Computed values

With DFT (PBEsol), we obtain for Ga₂InScO₆ (R3) (biaxially strained by -1.5% in the (0001) plane) an atomic volume of 10.7 Å³ per atom.
With r2SCAN meta-GGA, we obtain for IrNi₃ (Pmm2) (lattice parameters set to Ru₃Ir values) a total magnetic moment per atom of 0.86 μ_B/atom.
With PET-MAD-S 1.6 (machine-learned potential), we obtain for MoTi (Cmmm) (remark: without LO-TO splitting) an ω_max(Γ) of 236 cm-1.
Calculations on VSeO5 (Pnma) (on the lattice of SnSeO5) with DFT (PBE) yield a maximum site-projected spin moment of 0.827 μ_B.
Calculations on NiCu4 (R-3m) with MACE-MPA-0 (machine-learned potential) yield an enthalpy of formation of 0.00 eV/atom.
Calculations on a sheet of WMoO6 (-1.5% biaxial strain in its plane) with PET-OMat-S (machine-learned potential) yield a strain energy of 6.001 meV/atom and an average in-plane stress (tensile positive) of -3.667 N/m.
Calculations on Zn₂Hg₃Cd₃Se₈ (Cmm2) (biaxially strained by +1.6% in the (001) plane) with PET-OMat-S (machine-learned potential) yield a strain energy of 2.067 meV/atom and an average in-plane stress (σxx + σyy)/2 (tensile > 0) of 0.728 GPa.
Calculations on AlLaO₃ (Imma) (biaxially strained by -1% in the (001) plane) with DFT-LDA (remark: doubtful) yield a directionally averaged hole effective mass (harmonic mean) of 1.003 m₀.